Formula & Symmetry & Method & Remark & Formation energy [eV per atom] \\
\hline
HfZrZnCuSn$_{4}$ & Pmm2 & LDA & doubtful: it includes the strain energy of another functional's geometry & -0.30 \\
La$_{2}$PdPtIn$_{2}$N$_{2}$ & P2$_{1}$/m & r2SCAN & - & -0.91 \\
Au$_{3}$POSe$_{3}$ & Cm & PBEsol & - & -0.16 \\
KB$_{2}$SbO$_{6}$ & R$\bar{3}$ & optB88-vdW & - & -2.20 \\
NbPt$_{2}$SSe$_{5}$ & P3m1 & rev-vdW-DF2 & - & -0.52 \\
Zr4Te5S3 & Cm & r²SCAN+rVV10 & doubtful: it includes the strain energy of another functional's geometry & -1.34 \\
Fe$_{3}$CoPdIr & P3m1 & HSE06 & doubtful: it includes the strain energy of another functional's geometry & -0.12 \\
ZrSn & Cmcm & RPA@r²SCAN & - & -0.53 \\
LaPdAs & I41md & HSE06 & - & -1.46 \\
VGe$_{2}$ (vanadium digermanide) & Fddd & PET-OMAD-S (machine-learned potential) & - & -0.26 \\
LaTiSbO$_{6}$ & P312 & PBEsol & - & -2.71 \\
SrAg$_{4}$Zn & P$\bar{6}$m2 & HSE06 & - & -0.18 \\
ZnWN2 & P63/mmc & LDA & doubtful: it includes the strain energy of another functional's geometry & -0.61 \\
Pb$_{3}$Hg$_{2}$Se$_{5}$ & R$\bar{3}$m & mBEEF & doubtful: it includes the strain energy of another functional's geometry & -0.30 \\
AuNiS$_{2}$ & C2/c & RPA@r²SCAN & - & -0.26 \\
C$_{4}$H$_{6}$N$_{2}$S$_{2}$Pb & Pmmn & r²SCAN+D3(BJ) & - & 0.01 \\